LaMnGa (No. 129) by r2SCAN -> magnetic moment 0.00 μ_B/atom
EuSnF7 (P21) by r2SCAN -> theoretical direct band gap 0.88 eV
Na2CoCl4 (Pnma) by r2SCAN+rVV10 (remark: the magnetic order is undecided) -> magnetic moment 0.00 μ_B/atom
Na3SrTaO5 (No. 2) by HSE06 -> theoretical direct band gap 5.71 eV
calcium selenite (No. 14) by r2SCAN -> magnetic moment 0.00 μ_B/atom
BiAs3Te6 (No. 8) by r2SCAN+rVV10 -> ρ 6.43 g/cm3, ΔE vs. competing phases 24 meV/atom, crystal binding energy relative to isolated atoms 2.72 eV per atom
Ti2FeNiSb2 (R3m) by HSE06 -> theoretical direct band gap 1.68 eV
LiCu2O2 (No. 62) by r2SCAN -> V/N 10.0 Å³/atom
Ra3AsBr3 (No. 221) by r2SCAN+rVV10 -> V/N 44.4 Å³/atom
Y2V2O3S2 (No. 139), double counting: following, kelvin: 600 by PBEsol+DMFT at 600 K, paramagnetic -> paramagnetic DMFT band gap 0.9 eV, largest long-lived local moment along one axis in paramagnetic DMFT 2.7 μ_B, largest instantaneous local magnetic moment along one axis from DMFT 2.88 μ_B
Cu4NiO5 (No. 12) by r2SCAN -> largest local moment 1.52 μ_B, spontaneous magnetization 0.00 T
Mg4Sb2S (I-4m2) by r2SCAN -> ρ 3.31 g/cm3, ΔE vs. competing phases 74 meV/atom, crystal binding energy relative to isolated atoms 2.90 eV per atom
NaCuPd2O4 (No. 131), double counting: following, kelvin: 600 by PBEsol+DMFT at 600 K, paramagnetic -> paramagnetic DMFT band gap 0.0 eV, DMFT mass enhancement 2.0, DMFT electronic specific heat coefficient per formula unit 7.8 mJ/(mol K²), largest long-lived local moment along one axis in paramagnetic DMFT 0.3 μ_B, largest instantaneous local magnetic moment along one axis from DMFT 1.03 μ_B
Cs2Li3GaO4 (No. 72) by PBE -> V/N 15.4 Å³/atom
Sn3Ge2Br8 (No. 156) by r2SCAN+rVV10 -> ρ 4.47 g/cm3, ΔE vs. competing phases 51 meV/atom, crystal binding energy relative to isolated atoms 2.99 eV per atom
Mg2VO3 (No. 164) by r2SCAN -> theoretical E_gap 2.02 eV